DFT results

At the PET-MAD-S 1.6 (machine-learned potential) level, HfZrIn2N4 in Imma shows an average volume per atom of 12.4 Å³/atom.
According to r2SCAN, the (110) surface of Sr2Zn3 in Cmce (7.4 Å film) has a work function Φ of 2.66 eV.
According to PBEsol, V2TiHfO8 in Cmmm, no. 65 has a speed of sound (longitudinal, polycrystalline) of 7.886 km s⁻¹, a transverse wave speed cT in a polycrystalline solid of 4.194 km s⁻¹ and a ΘD (elastic) of 636.5 K.
According to r2SCAN, In substituting for Ge in BaNi3Ge2 in P63/mmc (1 in 12) has a lattice constant a of 4.045 Å, a lattice parameter c of 15.25 Å, an average distance from the dopant site to its 4 nearest neighbors of 2.563 Å and a relative variation of the volume per atom of 1.548 %.
At the r2SCAN level, a neutral Al vacancy (next to 6 Al, 2 Au and 6 Pd) in Pd5AuAl6 in P2/m (24-atom cell, from the pure elements) shows a defect formation enthalpy ΔHf of 1.33 eV.
According to r2SCAN, Cd substituting for Cr in Rb2CrH5 in P4/mmm (1 in 4) (remark: not the ground state) has a ΔE_sub of 1.83 eV.
At the r2SCAN level, Mn incorporated on the Fe sublattice (Mn_Fe) in IrFeYSi2 in I-4m2, no. 119 (1 in 5) shows a lattice constant a of 4.008 Å, a lattice parameter c of 9.826 Å, an average distance from the dopant site to its 4 nearest neighbors of 2.472 Å and a relative variation of the volume per atom of 0.848 %.
At the PBEsol level, N incorporated on the S sublattice (N_S) (site 1 of 3) in CaBaGeS4 in P21/m, no. 11 (1 in 16) (remark: doubtful) shows a calculated maximum gap around the Fermi energy of 1.983 eV.
At the SevenNet-l3i5 (machine-learned potential) level, neutral interstitial Bi (Bi_i) in double perovskite cesium sodium bismuth chloride (30-atom cell, from the pure elements) shows a defect formation enthalpy ΔHf of 2.17 eV.
At the PBEsol level, a neutral Pd vacancy (V_Pd) (site 1 of 3) in AuPd5Fe2 in Pbam, no. 55 (32-atom cell) shows a density of states within about 0.4 eV of the Fermi energy of 1.018 states/eV per atom, a spin polarization around the Fermi energy of -62.30 %, a net spin magnetisation per cell of 32.8 μ_B and a largest on-site spin moment of 3.333 μ_B.
At the HSE06 level, the (11-20) surface of Al3AgNi in R3m, no. 160 (7.1 Å film) (remark: doubtful: it includes the strain energy of another functional's geometry) shows an E_surf of 1.12 J/m².
At the MS-B86bl level, NbTaTi2C2 in P3m1, no. 156 shows a density of states within about 0.4 eV of the Fermi energy of 0.696 states/eV per atom.
At the PBEsol level, As incorporated on the S sublattice (As_S) (next to 4 Cd) in ZnCd3S2Te2 in Pm, no. 6 (1 in 8) shows a calculated maximum gap around the Fermi energy of 0.551 eV and a calculated energy gap between occupied and unoccupied states of 0.000 eV.
At the r2SCAN level, Zn incorporated on the Ag sublattice (Zn_Ag) in Al4GaAg2 in R-3m, no. 166 (1 in 8) shows a density of states within about 0.4 eV of the Fermi energy of 0.305 states/eV per atom.
At the r2SCAN level, SnCs2BrI3 in Immm, no. 71 shows a formation energy from the elements of -1.47 eV/atom.
According to LDA, a neutral Ca-on-Ir antisite (Ca_Ir) in CoIrCaSi2 in I-4m2, no. 119 (25-atom cell) has a density of states within about 0.4 eV of the Fermi energy of 0.553 states/eV per atom.